First-principles data

At the r²SCAN+rVV10 level, Ce-doped polar orthorhombic HfO₂ (Pca2₁) with Ce on 6.25% of cation sites ((111) film biaxially strained by +3%, one Hf₃₀Ce₂O₆₄ SQS, P reversal in 32 f.u., lowest path found, path unconstrained) (remark: not checked against measurements) shows a ΔE_sw (switching barrier) of 23.1 meV per formula unit. According to PBEsol, polar orthorhombic (Pca21) HfO2 with La on 6.25% of the cation sites and Nb on 6.25% of the cation sites (stress-free, one quasi-random Hf28La2Nb2O64 cell, uniform polarization reversal with the polar and spacer layers swapping roles) (remark: not checked against measurements; another path to the same state is lower) has a ΔE_sw (switching barrier) of 66.4 meV per formula unit. According to PBEsol, Li-Zr co-doped wurtzite GaN with 2.08% Li and 4.17% Zr on the cation sites (cell relaxed to zero stress, single Ga₄₅Zr₂LiN₄₈ SQS, all units switched together via the layered hexagonal phase) (remark: not checked against measurements) has a ΔE_sw (switching barrier) of 390.1 meV per formula unit, an energy offset of the reversed-polarization state from the starting state, without dopant migration of -1.1 meV per formula unit and a spontaneous polarization P_s (half the switched charge along c) of 131.1 μC/cm². According to HSE06 on r²SCAN+rVV10 geometries, wurtzite AlN with Sc on 16.7% of the cation sites ((0001) film at -2% biaxial strain, one quasi-random Al40Sc8N48 cell, lowest unconstrained path found for polarization reversal in 48 formula units) (remark: not checked against measurements) has a ΔE_sw (switching barrier) of 81.4 meV per formula unit. According to r²SCAN+rVV10, polar orthorhombic (Pca21) Hf0.5Zr0.5O2 with Ga on 6.25% of the cation sites and F on 3.12% of the anion sites (stress-free, one quasi-random Hf15Zr15Ga2O62F2 cell, uniform polarization reversal through the tetragonal structure) (remark: not checked against measurements; the tetragonal structure is distorted) has a ΔE_sw (switching barrier) of 50.9 meV per formula unit, an energy offset of the reversed-polarization state from the starting state, without dopant migration of 23.7 meV per formula unit and a spontaneous polarization P_s (half the switched charge along c) of 46.1 μC/cm². According to LDA, wz-AlN with a cation-site In concentration of 8.33% ((0001) film biaxially strained by -3%, one Al₄₄In₄N₄₈ SQS, P reversal in 48 f.u., lowest path found, path unconstrained) (remark: not checked against measurements) has a ΔE_sw (switching barrier) of 107.6 meV per formula unit. According to PBEsol, polar orthorhombic ZrO₂ (space group 29) with cation-site Ca at 3.12% and compensating O vacancies on 1.56% of the O sublattice ((111) film biaxially strained by -3%, one Zr₃₁CaO₆₃ SQS, P reversal in 32 f.u., lowest path found, path unconstrained) (remark: not checked against measurements; the path passes a structure below both polar states) has a ΔE_sw (switching barrier) of 18.6 meV per formula unit. According to HSE06 on r²SCAN+rVV10 geometries, polar orthorhombic (Pca21) ZrO₂ with Al on 6.25% of the cation sites and F on 3.12% of the anion sites (stress-free, one SQS (Zr₃₀Al₂O₆₂F₂), homogeneous switching, polar layers become spacers and spacers become polar) (remark: not checked against measurements) has a ΔE_sw (switching barrier) of 39.6 meV per formula unit. At the r²SCAN+rVV10 level, polar orthorhombic HfO₂ (space group 29) with cation-site Ba at 3.12% and compensating O vacancies on 1.56% of the O sublattice ((001) thin film, in-plane biaxial strain -1%, one Hf₃₁BaO₆₃ quasirandom supercell, homogeneous ferroelectric switching with the path passing through the tetragonal polymorph) (remark: not checked against measurements) shows a ΔE_sw (switching barrier) of 97.7 meV per formula unit, an energy offset of the reversed-polarization state from the starting state, without dopant migration of 58.9 meV per formula unit and a spontaneous polarization P_s (half the switched charge along c) of 50.9 μC/cm². At the HSE06 on r²SCAN+rVV10 geometries level, polar orthorhombic ZrO₂ (space group 29) with cation-site Al at 6.25% and compensating O vacancies on 1.56% of the O sublattice (unstressed, one Zr₃₀Al₂O₆₃ SQS, +P to −P along the lowest unconstrained path located, 32 f.u. switched) (remark: not checked against measurements) shows a ΔE_sw (switching barrier) of 22.1 meV per formula unit. At the HSE06 on r²SCAN+rVV10 geometries level, Pca2_1 ZrO₂:Ge (6.25% of cation sites) with the dopants placed in successive adjacent cation planes perpendicular to the polar phase's c axis (zero stress, Zr₃₀Ge₂O₆₄ supercell, lowest-energy unconstrained polarization switching path found for 32 formula units) (remark: not checked against measurements) shows a ΔE_sw (switching barrier) of 1.5 meV per formula unit. At the r²SCAN+rVV10 level, polar orthorhombic (Pca21) Hf0.5Zr0.5O2 with Mg on 3.12% of the cation sites and compensating vacancies on 1.56% of the O sites ((001) film at -3% biaxial strain, one quasi-random Zr16Hf15MgO63 cell, uniform polarization reversal with oxygen crossing the cation planes, through Pbcm) (remark: not checked against measurements) shows a ΔE_sw (switching barrier) of 104.7 meV per formula unit, an energy offset of the reversed-polarization state from the starting state, without dopant migration of 1.0 meV per formula unit and a spontaneous polarization P_s (half the switched charge along c) of 64.5 μC/cm². At the r2SCAN level, wz-ZnO with a cation-site Mg concentration of 16.7% ((0001) film biaxially strained by +2%, one Zn₄₀Mg₈O₄₈ SQS, P reversal in 48 f.u., lowest path found, path unconstrained) (remark: not checked against measurements) shows a ΔE_sw (switching barrier) of 50.4 meV per formula unit. At the PBEsol level, polar orthorhombic ZrO₂ (space group 29) with cation-site Bi at 6.25% and compensating O vacancies on 1.56% of the O sublattice (unstressed, one Zr₃₀Bi₂O₆₃ SQS, +P to −P along the lowest unconstrained path located, 32 f.u. switched) (remark: not checked against measurements) shows a ΔE_sw (switching barrier) of 32.7 meV per formula unit. According to r²SCAN+rVV10, polar orthorhombic HfO₂ (space group 29) with cation-site Sr at 3.12% and compensating O vacancies on 1.56% of the O sublattice (film orientation (111), biaxial strain +1%, one Hf₃₁SrO₆₃ SQS, switching path: uniform, polar ↔ spacer layer swap) (remark: not checked against measurements; another path to the same state is lower) has a ΔE_sw (switching barrier) of 84.3 meV per formula unit. At the LDA level, polar orthorhombic ZrO₂ (space group 29) with cation-site Sr at 3.12% and compensating O vacancies on 1.56% of the O sublattice ((111) film biaxially strained by -3%, one Zr₃₁SrO₆₃ SQS, P reversal in 32 f.u., lowest path found, path unconstrained) (remark: not checked against measurements; the path passes a structure below both polar states) shows a ΔE_sw (switching barrier) of 19.1 meV per formula unit. At the HSE06 on r²SCAN+rVV10 geometries level, HfO₂ (polar orthorhombic, No. 29) doped with Y and Nb on 3.12% and 3.12% of the cation sites respectively (unstressed, one Hf₃₀YNbO₆₄ SQS, +P to −P along the lowest unconstrained path located, 32 f.u. switched) (remark: not checked against measurements) shows a ΔE_sw (switching barrier) of 67.4 meV per formula unit. According to PBEsol, Sn-doped polar orthorhombic Hf₀.₅Zr₀.₅O₂ (Pca2₁) with Sn on 12.5% of cation sites (zero stress, one Hf₁₄Zr₁₄Sn₄O₆₄ SQS supercell, coherent switching, oxygen moving across the cation planes, Pbcm pathway) (remark: not checked against measurements) has a ΔE_sw (switching barrier) of 150.0 meV per formula unit, an energy offset of the reversed-polarization state from the starting state, without dopant migration of 0.7 meV per formula unit and a spontaneous polarization P_s (half the switched charge along c) of 70.8 μC/cm². At the HSE06 on r²SCAN+rVV10 geometries level, HfO₂ (polar orthorhombic, No. 29) doped with Al and Ta on 3.12% and 3.12% of the cation sites respectively (stress-free, one SQS (Hf₃₀AlTaO₆₄), homogeneous switching, polar layers become spacers and spacers become polar) (remark: not checked against measurements; may be too low, as this method's own top may lie elsewhere) shows a ΔE_sw (switching barrier) of 25.6 meV per formula unit. At the r²SCAN+rVV10 level, polar orthorhombic Hf₀.₅Zr₀.₅O₂ (space group 29) with cation-site Y at 6.25% and compensating O vacancies on 1.56% of the O sublattice ((001) film biaxially strained by -3%, one Hf₁₅Zr₁₅Y₂O₆₃ SQS, P reversal in 32 f.u., lowest path found, path unconstrained) (remark: not checked against measurements; the path passes a structure below both polar states) shows a ΔE_sw (switching barrier) of 25.5 meV per formula unit. At the r²SCAN+rVV10 level, polar orthorhombic ZrO₂ (space group 29) with cation-site Sr at 6.25% and compensating O vacancies on 3.12% of the O sublattice (unstressed, one Zr₃₀Sr₂O₆₂ SQS, +P to −P along the lowest unconstrained path located, 32 f.u. switched) (remark: not checked against measurements) shows a ΔE_sw (switching barrier) of 21.9 meV per formula unit. According to LDA, polar orthorhombic (Pca21) Hf0.5Zr0.5O2 with La on 6.25% of the cation sites and compensating vacancies on 1.56% of the O sites ((111) film at 0% biaxial strain, one quasi-random Hf15Zr15La2O63 cell, uniform polarization reversal with oxygen crossing the cation planes, through Pbcm) (remark: not checked against measurements) has a ΔE_sw (switching barrier) of 137.0 meV per formula unit, an energy offset of the reversed-polarization state from the starting state, without dopant migration of 4.6 meV per formula unit and a spontaneous polarization P_s (half the switched charge along c) of 65.4 μC/cm². According to r2SCAN, wz-GaN with a cation-site B concentration of 4.17% (biaxially strained (0%) (0001) film, single Ga₄₆B₂N₄₈ SQS, coherent polarization reversal through the layered hexagonal phase) (remark: not checked against measurements) has a ΔE_sw (switching barrier) of 526.1 meV per formula unit and an energy offset of the reversed-polarization state from the starting state, without dopant migration of 0.0 meV per formula unit. At the LDA level, Y-doped, O-deficient Pca2_1 ZrO₂ with Y on 6.25% of cation sites and O vacancies on 1.56% (charge-compensating) plus 1.56% (uncompensated) of the O sites (zero stress, one Zr₃₀Y₂O₆₂ SQS supercell, coherent switching, oxygen moving across the cation planes, Pbcm pathway) (remark: not checked against measurements) shows a ΔE_sw (switching barrier) of 126.8 meV per formula unit, an energy offset of the reversed-polarization state from the starting state, without dopant migration of 10.6 meV per formula unit and a spontaneous polarization P_s (half the switched charge along c) of 67.0 μC/cm². At the r²SCAN+rVV10 level, orthorhombic Pca2₁ ZrO₂ ((111) film under +2% biaxial strain, lowest of the unconstrained polarization-reversal paths found, 32 f.u. reversed) (remark: not checked against measurements) shows a ΔE_sw (switching barrier) of 26.0 meV per formula unit. According to LDA, wurtzite Al₀.₆₇Sc₀.₃₃N in which Ca replaces 8.33% of the cations and O replaces 8.33% of the anions (cell relaxed to zero stress, single Al₂₈Sc₁₆Ca₄N₄₄O₄ SQS, all units switched together via the layered hexagonal phase) (remark: not checked against measurements) has a ΔE_sw (switching barrier) of 58.9 meV per formula unit, an energy offset of the reversed-polarization state from the starting state, without dopant migration of 13.0 meV per formula unit and a spontaneous polarization P_s (half the switched charge along c) of 96.8 μC/cm². According to LDA, wz-AlN with a cation-site Nd concentration of 25% (unstressed, one Al₃₆Nd₁₂N₄₈ SQS, +P to −P along the lowest unconstrained path located, 48 f.u. switched) (remark: not checked against measurements) has a ΔE_sw (switching barrier) of 58.5 meV per formula unit. At the LDA level, wurtzite GaN with La on 8.33% of the cation sites ((0001) film at +3% biaxial strain, one quasi-random Ga44La4N48 cell, uniform polarization reversal through the layered hexagonal structure) (remark: not checked against measurements) shows a ΔE_sw (switching barrier) of 384.9 meV per formula unit, an energy offset of the reversed-polarization state from the starting state, without dopant migration of 1.3 meV per formula unit and a spontaneous polarization P_s (half the switched charge along c) of 116.8 μC/cm². At the HSE06 on r²SCAN+rVV10 geometries level, charge-compensated Y/Si co-doped polar orthorhombic HfO₂ (Pca2_1) with Y on 12.5% and Si on 6.25% of cation sites and vacancies on 3.12% of O sites (zero stress, one Hf₂₆Y₄Si₂O₆₂ SQS supercell, coherent switching, oxygen moving across the cation planes, Pbcm pathway) (remark: not checked against measurements; the polar phase is strongly distorted) shows a ΔE_sw (switching barrier) of 213.9 meV per formula unit. According to r2SCAN, polar orthorhombic (Pca21) HfO2 with Nb on 3.12% of the cation sites and N on 1.56% of the anion sites (stress-free, one quasi-random Hf31NbO63N cell, uniform polarization reversal through the tetragonal structure) (remark: not checked against measurements) has a ΔE_sw (switching barrier) of 83.2 meV per formula unit, an energy offset of the reversed-polarization state from the starting state, without dopant migration of -0.9 meV per formula unit and a spontaneous polarization P_s (half the switched charge along c) of 51.9 μC/cm². According to r²SCAN+rVV10, polar orthorhombic (Pca21) HfO2 with Ba on 9.38% of the cation sites and compensating vacancies on 4.69% of the O sites (stress-free, one quasi-random Hf29Ba3O61 cell, uniform polarization reversal with oxygen crossing the cation planes, through Pbcm) (remark: not checked against measurements; a more distorted form of the stress-free polar phase is lower; includes an atom's hop to another site) has a ΔE_sw (switching barrier) of 101.8 meV per formula unit, an energy offset of the reversed-polarization state from the starting state, without dopant migration of -63.8 meV per formula unit and a spontaneous polarization P_s (half the switched charge along c) of 64.7 μC/cm². At the HSE06 on r²SCAN+rVV10 geometries level, wz-AlN with a cation-site Lu concentration of 33.3% ((0001) film biaxially strained by +1%, one Al₃₂Lu₁₆N₄₈ SQS, P reversal in 48 f.u., lowest path found, path unconstrained) (remark: not checked against measurements) shows a ΔE_sw (switching barrier) of 38.9 meV per formula unit.